hexagonal BaMo6Te6 in P-6, no. 174, neutral V_{Mo} (site 1 of 2), 26-atom simulation cell by hybrid DFT (HSE06) (remark: doubtful: the run may have ended in a false, metastable or unconverged electronic or spin state) → computed widest band gap in the vicinity of the Fermi level 0.553 eV, computed HOMO-LUMO energy gap ΔEHL 0.000 eV
WMo3S7Te in Pm, Nb substituting for Mo (site 2 of 3), 1 in 12 by DFT-PBEsol → computed widest band gap in the vicinity of the Fermi level 0.269 eV, computed HOMO-LUMO energy gap ΔEHL 0.000 eV
monoclinic ordered Hf0.8Zr0.2S2 in C2/m, no. 12 by TASK → computed widest band gap in the vicinity of the Fermi level 1.750 eV, computed HOMO-LUMO energy gap ΔEHL 1.750 eV
MgCd7Te8 in Fmm2, Sb substituting for Te (site 1 of 4), 1 in 24 by DFT (r2SCAN) → computed widest band gap in the vicinity of the Fermi level 1.238 eV, computed HOMO-LUMO energy gap ΔEHL 0.000 eV